Computed values

Compound, Case, Functional, Remark, Forward activation barrier from the adsorbed reactant [eV], Activation energy of the reverse reaction from the separately adsorbed products [eV]
HCOOH* → HCOO* + H* step on the (0001) facet of Ru precovered with 1.3 COD per nm², "1.59 nm² cell, cod: 1,5-cyclooctadiene", r²SCAN+rVV10//rev-vdW-DF2, the same calculation in rev-vdW-DF2 missed its lab check on clean surfaces' barriers, 0.20, 1.53